We ran RPA@r²SCAN on TaSiGe [Fmm2] and found that its energy of mixing ΔE_mix (reference states: TaGe₂ and TaSi₂, both in space group I4/mmm) is 16.07 meV atom⁻¹. When Ta₂Si₃Ge [Amm2] is calculated with SCAN+rVV10 (remark: doubtful: it includes the strain energy of another functional's geometry), the energy of mixing ΔE_mix (reference states: TaGe₂ and TaSi₂, both in space group I4/mmm) is 10.58 meV atom⁻¹.